Computed values

Crystal; Symmetry; Case; Functional; Remark; Electron affinity (EA) [eV]
WSSe; R3m, #160; 2D slab, layer count 3; DFT (LDA); doubtful; 3.56
KSn₂AsBr₂; P6̄m2, #187; (112̄0)-oriented surface, film thickness 8.3 Å; DFT-PBEsol; -; 3.53
ScAlO₃ (scandium aluminum oxide); R3c, #161; (112̄0)-oriented surface, film thickness 5.1 Å; DFT (LDA); -; 3.09
matlockite-type LaOCl; -; (100)-oriented surface, film thickness 4.1 Å; WC; -; 2.31
GeSi₅; Imm2, #44; (100)-oriented surface, 5.8 Å slab, dangling bonds saturated with H; SCAN; -; 3.31
Cd₃F₂Br₄; I4/mmm, #139; (100)-oriented surface, film thickness 4.1 Å; DFT-PBE; -; 4.97
GaAlP₂ (gallium aluminum phosphide); Pmc2₁, #26; (010)-oriented surface, film thickness 20.2 Å; HSE06@PBE; -; 3.82
GaAlO₃ (gallium aluminum oxide); R3̄, #148; (0001)-oriented surface, film thickness 13.4 Å; DFT (LDA); -; 3.47